First-principles data

two H sitting in one O vacancy of amorphous In-Ga-Zn oxide having In:Ga:Zn = 1:3:2 | HSE06 (relaxed in HSE06) (remark: a learned potential made the glass; not checked against measurements) | σ over sites of the H insertion energy per atom, from H2 gas into the vacancy, empty charge state 0, filled charge state 0, EF = CBM: 0.08 eV | σ over sites of the H insertion energy per atom, from H2 gas into the vacancy, empty charge state +2, filled charge state 0, EF = CBM: 0.30 eV
two H sitting in one O vacancy of amorphous In-Ga oxide having In:Ga = 1:5 | HSE06 (remark: a learned potential made the glass; not checked against measurements) | σ over sites of the H insertion energy per atom, from H2 gas into the vacancy, empty charge state 0, filled charge state 0, EF = CBM: 0.09 eV | σ over sites of the H insertion energy per atom, from H2 gas into the vacancy, empty charge state +2, filled charge state 0, EF = CBM: 0.42 eV
an O vacancy holding one H in amorphous In-Ga-Zn oxide (In:Ga:Zn = 5:1:6) | r²SCAN (remark: a learned potential made the glass; not checked against measurements) | σ over sites of the H insertion energy per atom, from H2 gas into the vacancy, empty charge state 0, filled charge state +1, EF = CBM: 0.31 eV | σ over sites of the H insertion energy per atom, from H2 gas into the vacancy, empty charge state +2, filled charge state +1, EF = CBM: 0.45 eV
substitutional H on an O site in amorphous indium zinc oxide (In/Zn = 5/1) | HSE06 (remark: a learned potential made the glass; not checked against measurements) | σ over sites of the H insertion energy per atom, from H2 gas into the vacancy, empty charge state +2, filled charge state +1, EF = CBM: 0.50 eV | σ over sites of the H insertion energy per atom, from H2 gas into the vacancy, empty charge state 0, filled charge state +1, EF = CBM: 0.60 eV
substitutional H on an O site in amorphous indium zinc oxide (In/Zn = 1/3) | HISS (remark: a learned potential made the glass; not checked against measurements) | σ over sites of the H insertion energy per atom, from H2 gas into the vacancy, empty charge state 0, filled charge state +1, EF = CBM: 0.32 eV | σ over sites of the H insertion energy per atom, from H2 gas into the vacancy, empty charge state +2, filled charge state +1, EF = CBM: 0.38 eV
two H sitting in one O vacancy of amorphous In-Ga-Zn oxide having In:Ga:Zn = 2:1:3 | HSE06 (relaxed in HSE06) (remark: a learned potential made the glass; not checked against measurements) | σ over sites of the H insertion energy per atom, from H2 gas into the vacancy, empty charge state 0, filled charge state 0, EF = CBM: 0.36 eV | σ over sites of the H insertion energy per atom, from H2 gas into the vacancy, empty charge state +2, filled charge state 0, EF = CBM: 0.24 eV
two H sitting in one O vacancy of amorphous In-Ga-Zn oxide having In:Ga:Zn = 1:1:4 | HISS (remark: a learned potential made the glass; not checked against measurements) | σ over sites of the H insertion energy per atom, from H2 gas into the vacancy, empty charge state 0, filled charge state 0, EF = CBM: 0.24 eV | σ over sites of the H insertion energy per atom, from H2 gas into the vacancy, empty charge state +2, filled charge state 0, EF = CBM: 0.20 eV
two H sitting in one O vacancy of amorphous In-Ga-Zn oxide having In:Ga:Zn = 1:3:6 | HISS (remark: a learned potential made the glass; not checked against measurements) | σ over sites of the H insertion energy per atom, from H2 gas into the vacancy, empty charge state 0, filled charge state 0, EF = CBM: 0.27 eV | σ over sites of the H insertion energy per atom, from H2 gas into the vacancy, empty charge state +2, filled charge state 0, EF = CBM: 0.30 eV